First-principles data

* Sc2OSeF2 (#166): SevenNet-l3i5 (machine-learned potential) elastic tensor component C11 116.4 GPa, elastic tensor component C12 121.9 GPa, elastic tensor component C13 79.78 GPa, elastic tensor component C33 133.9 GPa, elastic tensor component C44 39.37 GPa
* K2CdGeS4 (#82): LDA volume 25 Å³ per atom
* TiAuIn2 (#123): HSE06 E_f -0.2 eV atom⁻¹
* Be6Te5O (#157): LDA compression modulus 76 GPa